{"compound": "Ba2CuFe2F14", "space_group": "C2/c", "method": "r2SCAN+U", "fluorine 2p occupation number per atom": 5.7, "occupied F 2p band center relative to the valence band maximum [eV]": -2.65}
{"compound": "CrMn2GeN", "space_group": "P-4m2", "method": "r2SCAN", "germanium 4p occupation number per atom": 3.4, "band center ε_4p − EF of occupied Ge states [eV]": -3.52, "nitrogen 2p occupation number per atom": 4.4, "band center ε_2p − EF of occupied N states [eV]": -6.09}
{"compound": "Bi2Sc6Zn", "space_group": "P-62m, #189", "method": "r2SCAN", "bismuth 6p occupation number per atom": 4.1, "band center ε_6p − EF of occupied Bi states [eV]": -3.32}
{"compound": "CH7N5O3", "space_group": "P-1", "method": "r2SCAN+rVV10", "nitrogen 2p occupation number per atom": 3.5, "occupied N 2p band center relative to the valence band maximum [eV]": -5.13}
{"compound": "Au6MnZn12", "space_group": "R-3, #148", "method": "r2SCAN", "manganese 3d occupation number per atom": 5.7, "band center ε_3d − EF of occupied Mn states [eV]": -3.22, "gold 5d occupation number per atom": 9.8, "band center ε_5d − EF of occupied Au states [eV]": -5.35, "zinc 3d occupation number per atom": 10, "band center ε_3d − EF of occupied Zn states [eV]": -7.82}
{"compound": "O6SbTlU", "space_group": "Imma, #74", "method": "r2SCAN", "oxygen 2p occupation number per atom": 4.7, "occupied O 2p band center relative to the valence band maximum [eV]": -2.21}
{"compound": "Ce2UNpN4", "space_group": "P2/m", "method": "r2SCAN", "nitrogen 2p occupation number per atom": 3.8, "band center ε_2p − EF of occupied N states [eV]": -3.54}
{"compound": "C16H15NO2S", "space_group": "P-1, #2", "method": "r2SCAN+rVV10", "nitrogen 2p occupation number per atom": 3.6, "occupied N 2p band center relative to the valence band maximum [eV]": -3.44, "sulfur 3p occupation number per atom": 3.5, "occupied S 3p band center relative to the valence band maximum [eV]": -3.35}
{"compound": "In5Sc6Zn", "space_group": "Cmmm, #65", "method": "r2SCAN", "indium 5p occupation number per atom": 2.6, "band center ε_5p − EF of occupied In states [eV]": -2.49}
{"compound": "LaMg2N4Ta", "space_group": "Pmn2_1, #31", "method": "r2SCAN", "nitrogen 2p occupation number per atom": 4.4, "occupied N 2p band center relative to the valence band maximum [eV]": -1.80}
{"compound": "Ni6Sb2P", "space_group": "P-62m", "method": "r2SCAN", "nickel 3d occupation number per atom": 8.9, "band center ε_3d − EF of occupied Ni states [eV]": -2.36, "antimony 5s occupation number per atom": 1.7, "band center ε_5s − EF of occupied Sb states [eV]": -10.79, "antimony 5p occupation number per atom": 3.7, "band center ε_5p − EF of occupied Sb states [eV]": -4.76}
{"compound": "AgMgSrZn", "space_group": "R3m, #160", "method": "r2SCAN", "silver 4d occupation number per atom": 9.9, "band center ε_4d − EF of occupied Ag states [eV]": -5.23, "zinc 3d occupation number per atom": 10, "band center ε_3d − EF of occupied Zn states [eV]": -7.46}